Q: What does PBE+D3(BJ) give for antimony trisulfide (R-3m, No. 166) (+1.2% isotropic strain within the (0001) plane)?
A: The strain energy per atom is 2.247 meV per atom and the mean in-plane normal stress in the tension-positive convention is 1.263 GPa.

Task: estimate the GGA-PBEsol result for V6GeAl (Pm-3, No. 200).
Answer: density of states within about 0.2 eV of the Fermi energy 1.675 states/eV per atom, electron spin polarization in an energy window around E_F -5.45 % and highest spin magnetic moment among all atomic sites 0.148 μ_B

Q: What does r2SCAN meta-GGA give for AlInO3 (R3c, No. 161) (remark: without LO-TO splitting)?
A: The highest Γ-point phonon frequency is 698 cm-1.

Task: estimate the DFT-LDA result for Co5Ru3 (Pmm2, No. 25) (+3% isotropic strain within the (010) plane).
Answer: V/N 11.5 Å^3/atom

Q: What does GW (G0W0@LDA) give for Na2AgI3 (P-3m1) (+1.6% biaxial strain in the (0001) plane)?
A: The calculated smallest direct gap is 3.859 eV.

Task: estimate the PBEsol+D3 result for GaBNP (P-6m2, No. 187) (+1.6% uniaxial deformation along [11-20]).
Answer: strain energy per atom 4.040 meV per atom and applied uniaxial stress (σ > 0 for tension) 5.651 GPa

Q: What does PET-OMat-S (machine-learned potential) give for CdMgSSe (R3m)?
A: The V/N is 26.4 Å^3/atom.

Q: What does WC give for Pb2Si2Ge3C (Fmm2, No. 42)?
A: The density of states at the Fermi level is 0.341 states/eV per atom.